{"formula": "V5MnO6", "sg": "Pmm2, #25", "xc": "r2SCAN+U", "density [g/cm³]": 5.52, "energy above competing phases [meV/atom]": 25}
{"formula": "LaAgAs2", "sg": "P4/nmm", "xc": "r²SCAN", "density [g/cm³]": 7.26, "energy above competing phases [meV/atom]": 26, "cohesive energy [eV/atom]": 4.07, "states at Fermi level [per eV per atom]": 0.23}
{"formula": "LaPtGa", "sg": "P-62m", "xc": "r²SCAN", "density [g/cm³]": 10.30, "cohesive energy [eV/atom]": 5.26, "states at Fermi level [per eV per atom]": 0.64}
{"formula": "LaLiSiS4", "sg": "Ama2, #40", "xc": "r²SCAN", "density [g/cm³]": 3.25, "energy above competing phases [meV/atom]": -19, "cohesive energy [eV/atom]": 4.78}